Formula & Functional & Remark & Result \\
\hline
GaN (000-1) with a V overlayer & r²SCAN & - & interface energy -1.10 J/m² \\
VN (100) grown on OsP2 (101) & r2SCAN+rVV10 & this method failed a lab check: work of separation & work of separation 1.81 J/m² \\
GaSb (111)A/WSe2 (0001) heterojunction & r2SCAN+rVV10 with HSE06 band edges & - & valence offset (film less substrate) 1.06 eV; conduction offset (film less substrate) 0.26 eV \\
LaFeO3 (100) grown on orthorhombic BaTiO3 (010) & r2SCAN+rVV10 & - & work of separation 2.80 J/m²; shortest distance across 1.92 Å; interface dipole 0.28 eV \\
Pmmn RuB2(110) on Aem2 Bi2TeO5(100) & r2SCAN+rVV10 with HSE06 band edges & this method failed a lab check: a barrier's change between two metals on one substrate & electron barrier 0.82 eV; hole barrier 2.26 eV \\
MnBi (10-10) grown on CrN (100) & r2SCAN+rVV10 & - & shortest distance across 2.60 Å; interface dipole 0.45 eV \\
AlAs (001) with a NbZn3 overlayer & r2SCAN with HSE06 band edges & this method failed its lab check & electron barrier 0.87 eV; hole barrier 1.13 eV \\
In0.0625Ga0.9375P/GaAs0.3125P0.6875 on GaAs(001) & HSE06 + spin-orbit coupling & - & electron barrier from the first layer into the second 0.103 eV; hole barrier from the first layer into the second -0.115 eV; calculated first layer's gap 1.669 eV; calculated second layer's gap 1.656 eV \\
InGaO3 (11-20)/GaAs (110) heterojunction & r2SCAN+rVV10 with HSE06 band edges & - & valence offset (film less substrate) -2.95 eV; conduction offset (film less substrate) -0.96 eV \\
a-HfSiO4 with a NiSi metal gate & r2SCAN with HSE06 band edges & a learned potential made the glass; doubtful & hole barrier 4.424 eV \\
CdTe (001) with a Zr5Si3 overlayer & r²SCAN & - & interface energy 0.32 J/m² \\
1L-Sb2Te2Se/1L-BiI3 & r2SCAN+rVV10 with HSE06 band edges & - & electron barrier from the lower sheet into the upper 0.193 eV \\
Si (110) with a WSi2 overlayer, with Sb segregation & r2SCAN with HSE06 band edges & this method failed its lab check & electron barrier 0.34 eV; hole barrier 0.78 eV \\
Na0.5Ag0.5Ta0.75Sb0.25O3/KTaO3 on KTaO3(001) & a dielectric-dependent hybrid + spin-orbit coupling & this method failed a lab check: barrier for electrons & electron barrier from the first layer into the second -0.314 eV \\
Ga2AsP (110) with a ScB2 overlayer & r2SCAN with HSE06 band edges & this method failed its lab check & electron barrier 0.92 eV; hole barrier 0.89 eV \\
Na2S (111)/GaP (111)B heterojunction & r2SCAN+rVV10 with HSE06 band edges & - & valence offset (film less substrate) -1.04 eV; conduction offset (film less substrate) 0.33 eV \\